## intermediate in the aqueous cleavage of the Si-O bond of Si(CH3)(OH)2-OSiH3 (a cluster model of a low-k organosilicate) by F⁻, 4 further explicit waters, etchant at 1 mol/L, associative path; at this point: adduct
ωB97M-V/SMD//B3LYP-D4 results
Si-O Wiberg bond order (bond to the leaving group): 0.50
intrinsic atomic orbital charge on the central Si: 1.80 e
intrinsic atomic orbital charge on the leaving O: -1.03 e
Si-F Wiberg bond order (new bond): 0.44

## second intermediate in the aqueous cleavage of the Si-O bond of Si(CH3)2(OH)-OSi(OH)3 (a cluster model of a low-k organosilicate) by HF with H3PO4, 3 further explicit waters, etchant at 1 mol/L, its parts already together, associative path; at this point: adduct
ωB97M-V/SMD//B3LYP-D4 results
Si-O Wiberg bond order (bond to the leaving group): 0.44
intrinsic atomic orbital charge on the central Si: 1.68 e
intrinsic atomic orbital charge on the leaving O: -1.01 e
Si-F Wiberg bond order (new bond): 0.41

## the first intermediate in the aqueous cleavage of the Si-O bond of Si(CH2OH)(OH)2-OSiH3 (a cluster model of a low-k film or a silane's monolayer) by HF with H3O⁺, 3 further explicit waters, etchant at 1 mol/L, its parts already together, associative path; at this point: adduct
ωB97M-V/SMD//B3LYP-D4 results
Si-O Wiberg bond order (bond to the leaving group): 0.47
intrinsic atomic orbital charge on the central Si: 1.82 e
intrinsic atomic orbital charge on the leaving O: -0.99 e
Si-F Wiberg bond order (new bond): 0.48

## second transition state in the aqueous cleavage of the Si-O bond of SiF-O at a corner of the cube Si8O12, whose other corners bear H (a cluster model of SiO2) by OH⁻, 3 further explicit waters, etchant at 1 mol/L, associative path; at this point: Si-O breaks
ωB97M-V/SMD//B3LYP-D4 results
Si-O Wiberg bond order (bond to the leaving group): 0.21
intrinsic atomic orbital charge on the central Si: 1.95 e
intrinsic atomic orbital charge on the leaving O: -1.02 e